Simulation summary

## an extra Ge atom in amorphous SiOₓ with x = 1.5, Fermi level at mid-gap
HSE06 on r2SCAN geometries results
remark: not checked against measurements; the glass is a bond-switching model; no lower charge was tried
most stable charge state: 0.00 e

## an extra Co atom in amorphous Sc2O3, Fermi level at mid-gap
PBEsol on r2SCAN geometries results
remark: not checked against measurements; a learned potential made the glass
most stable charge state: 1 e

## an extra Rh atom in amorphous Al2SiO5, Fermi level at mid-gap
PBEsol on r2SCAN geometries results
remark: not checked against measurements; a learned potential made the glass; this method may prefer other sites
most stable charge state: 1 e

## Mo atom dissolved interstitially in amorphous TeO2, Fermi energy at midgap
DD-PBE0 on r2SCAN geometries results
remark: not checked against measurements; a learned potential made the glass; no lower charge was tried
most stable charge state: 0.00 e

## Zn atom dissolved interstitially in amorphous Zr2Al2O7, Fermi energy at midgap
HSE06 on r2SCAN geometries results
remark: not checked against measurements; a learned potential made the glass
most stable charge state: 2 e

## aluminum arsenide (F-43m), substitutional Mn on the Al site at the As-core undissociated 60° dislocation, Burgers vector 1/2⟨110⟩, line along ⟨110⟩, glide plane (111), core structure: glide set, with a 5/7 ring and a single period, one defect per 16.1 Å of line
HSE06 on r2SCAN geometries results
remark: not checked against measurements
most stable charge state (at the core, Fermi level at mid-gap): 1 e
most stable charge state (in the bulk, Fermi level at mid-gap): -1 e
transition level above the bulk valence band (+1/0, in the bulk): 0.03 eV
transition level above the bulk valence band (0/-1, in the bulk): 0.34 eV

## Ni atom dissolved interstitially in amorphous ZrO2, Fermi energy at midgap
r2SCAN+rVV10 on r2SCAN geometries results
remark: not checked against measurements; a learned potential made the glass
most stable charge state: 2 e

## Tl atom dissolved interstitially in amorphous Al2O3, Fermi energy at midgap
r2SCAN results
remark: not checked against measurements; a learned potential made the glass
most stable charge state: 1 e

## an extra Y atom in amorphous Zr2Al2O7, Fermi level at mid-gap
DD-PBE0 on r2SCAN geometries results
remark: not checked against measurements; a learned potential made the glass
most stable charge state: 3 e

## boron nitride (F-43m), substitutional C on the B site at a perfect screw dislocation, 1/2⟨110⟩ Burgers vector, ⟨110⟩ line direction, most stable core configuration found, defect spacing 10.2 Å along the line
HSE06 on r2SCAN geometries results
remark: not checked against measurements
most stable charge state (at the core, Fermi level at mid-gap): -1 e
most stable charge state (in the bulk, Fermi level at mid-gap): 1 e
transition level above the bulk valence band (+1/-1, at the core): 2.81 eV
transition level above the bulk valence band (+1/-1, in the bulk): 5.14 eV

## interstitial Ni impurity in hydrogenated silicon carbonitride dielectric (amorphous SiCN:H, [H] = 21 at.%), Fermi energy at midgap
DD-PBE0 on r2SCAN geometries results
remark: not checked against measurements; the glass is a bond-switching model; the guest binds to a flaw of the glass in some cells
most stable charge state: 0.00 e

## Ti atom dissolved interstitially in amorphous HfSiO4, Fermi energy at midgap
r2SCAN+rVV10 on r2SCAN geometries results
remark: not checked against measurements; a learned potential made the glass
most stable charge state: 3 e

## silicon carbide (P63mc), nitrogen on the carbon sublattice at the C core of a basal 90° Shockley partial, 4H polytype, Burgers vector 1/3⟨1-100⟩, line along ⟨11-20⟩, glide plane (0001), core structure: glide set, with the single-period reconstruction, one defect per 12.3 Å of line
HSE06 on r2SCAN geometries results
remark: not checked against measurements
most stable charge state (at the core, Fermi level at mid-gap): 1 e
most stable charge state (in the bulk, Fermi level at mid-gap): 1 e
transition level above the bulk valence band (+1/0, at the core): 1.64 eV
transition level above the bulk valence band (0/-1, at the core): 1.85 eV

## an extra Zn atom in amorphous SiOCN with 11% H, Fermi level at mid-gap
r2SCAN results
remark: not checked against measurements; the glass is a bond-switching model; no lower charge was tried
most stable charge state: 0.00 e

## Ir atom dissolved interstitially in amorphous Ta3N5, Fermi energy at midgap
HSE06 on r2SCAN geometries results
remark: not checked against measurements; a learned potential made the glass
most stable charge state: 3 e

## Ir atom dissolved interstitially in amorphous ZnSnO3, Fermi energy at midgap
PBEsol on r2SCAN geometries results
remark: not checked against measurements; a learned potential made the glass; an electronic state is unsure
most stable charge state: 3 e

## an extra Sb atom in hydrogenated amorphous silicon, with 10% H, Fermi level at mid-gap
PBEsol on r2SCAN geometries results
remark: not checked against measurements; a learned potential made the glass; no lower charge was tried; the cell was lower at charge 0, which isn't counted; this method may prefer other sites
most stable charge state: -1 e

## Ni atom dissolved interstitially in amorphous LaAlO3, Fermi energy at midgap
HSE06 on r2SCAN geometries results
remark: not checked against measurements; a learned potential made the glass
most stable charge state: 2 e

## zinc oxide (P63mc), Cu interstitial at a threading edge dislocation, Burgers vector 1/3⟨11-20⟩, line along [0001], glide plane (1-100), core structure: 8 ring, one defect per 10.4 Å of line
HSE06 on r2SCAN geometries results
remark: not checked against measurements
most stable charge state (at the core, Fermi level at mid-gap): 1 e
most stable charge state (in the bulk, Fermi level at mid-gap): 1 e

## Sr atom dissolved interstitially in amorphous Ta2O5, Fermi energy at midgap
PBEsol on r2SCAN geometries results
remark: not checked against measurements; a learned potential made the glass
most stable charge state: 2 e

## interstitial In impurity in hydrogenated silicon carbonitride dielectric (amorphous SiCN:H, [H] = 21 at.%), Fermi energy at midgap
HSE06 on r2SCAN geometries results
remark: not checked against measurements; the glass is a bond-switching model; the cell was lower at charge 0, which isn't counted; the guest binds to a flaw of the glass in some cells
most stable charge state: 1 e

## an extra Zn atom in borophosphosilicate glass with three B and two P to 14 Si, Fermi level at mid-gap
DD-PBE0 on r2SCAN geometries results
remark: not checked against measurements; the glass is a bond-switching model; no lower charge was tried
most stable charge state: 2 e

## an extra Au atom in amorphous InGaZnO4, Fermi level at mid-gap
DD-PBE0 on r2SCAN geometries results
remark: not checked against measurements; a learned potential made the glass
most stable charge state: 1 e

## an extra In atom in amorphous WO3, Fermi level at mid-gap
PBEsol on r2SCAN geometries results
remark: not checked against measurements; a learned potential made the glass
most stable charge state: 3 e